- hydroxylated (101) face of α-cristobalite (SiO2) bearing 4.9 Q³ silanols per nm², etch step (*CH2)SiF3 + HF(g) + NH3(g) → *CH3 + NH3(g) + SiF4(g) (HF breaking the last Si-C back bond, with NH3 as the proton's relay), in-plane cell area of 1.63 nm²: r²SCAN+rVV10 (remark: the saddle covers only a later part of the step) Si-F distance at the transition state (a bond that the reaction forms) 1.62 Å, N-H distance at the transition state (a bond that the reaction forms) 1.02 Å, C-H distance at the transition state (a bond that the reaction forms) 1.44 Å, fluorine–hydrogen separation in the transition state for the bond that breaks 3.01 Å, nitrogen–hydrogen separation in the transition state for the bond that breaks 1.32 Å, silicon–carbon separation in the transition state for the bond that breaks 2.24 Å
- amorphous Si3N4 with 4.3 NH2 and 4.3 NH per nm², etch step (*N)2SiF2 + HF(g) + HF(g) → (*N)SiF3 + *NH + HF(g) (HF breaking the Si-N back bond, with a second HF as the proton's relay; once the site has reacted with 1 HF; the site also has a dative bond to *NH), at the Si that starts bonded to F at 1.64, F at 1.68, N at 1.86, N at 1.96 and N at 1.96 Å, whose 1.86 Å bond breaks, 1.16 nm² cell: r²SCAN+rVV10 (remark: one patch of a glass that a learned potential made; one site of one small amorphous model; other bonds change too; the saddle covers only a later part of the step; the surface is metastable, as it has a lower form) Si-F distance at the transition state (a bond that the reaction forms) 2.94 Å, F-H distance at the transition state (a bond that the reaction forms) 1.03 Å, N-H distance at the transition state (a bond that the reaction forms) 1.03 Å, F-H distance at the TS (shorter of the two bonds cleaved) 1.34 Å, transition-state F-H bond length, longer of the two bonds broken 3.63 Å, silicon–nitrogen separation in the transition state for the bond that breaks 3.32 Å